First-principles data

## Nb2VGe2 in P4/mbm
r2SCAN results
electric field gradient Vzz at Nb: 2.16 ×10²¹ V/m²
(Vxx − Vyy)/Vzz at the Nb site: 0.24
unsigned quadrupole coupling constant (QCC) of Nb: 16.7 MHz
highest ν_NQR(Nb): 2.77 MHz
electric field gradient Vzz at V: 0.20 ×10²¹ V/m²
(Vxx − Vyy)/Vzz at the V site: 0.00

## Sn4Te2SeS in P2/m
r²SCAN+rVV10 results
shear modulus: 31.6 GPa
E-modulus: 78.8 GPa
Poisson ratio: 0.25
mass density: 6.14 g cm⁻³
incompressibility K: 51.8 GPa
universal anisotropy index (5G_V/GR + KV/KR − 6): 2.1

## Ca2Pt4GeSb3 in P-4m2
r2SCAN results
Bader volume averaged over Ca sites: 14.7 Å3
Bader volume averaged over Pt sites: 25.5 Å3
Bader volume averaged over Ge sites: 18.3 Å3
Bader volume averaged over Sb sites: 22.4 Å3

## ScCu5Ga2 in P4/mmm
r2SCAN results
electric field gradient Vzz at Sc: -1.11 ×10²¹ V/m²
(Vxx − Vyy)/Vzz at the Sc site: 0.00
unsigned quadrupole coupling constant (QCC) of Sc: 5.88 MHz
highest ν_NQR(Sc): 1.26 MHz